PBEsol run on 3C-carborundum(1 1 0) surface [No. 216], 13.9 Å film, hydrogen-capped finished: distance between the slab's top and bottom atomic planes, not counting H = 12.30 Å, d_min (non-H atoms only) = 1.868 Å